DFT (r2SCAN) run on cubic KTaO3 [Pm-3m], substitutional tungsten impurity at the potassium site, 1 in 8 (remark: doubtful: the moment doesn't fit the electron count, so bands are partly filled on this k-mesh) finished: net spin moment of the cell = 3.804 μB, largest spin moment on one atom = 2.945 μB
DFT (r2SCAN) run on monoclinic ScBi3O6 [P21/c], neutral scandium vacancy, 40-atom cell finished: net spin moment of the cell = 1 μB, largest spin moment on one atom = 0.196 μB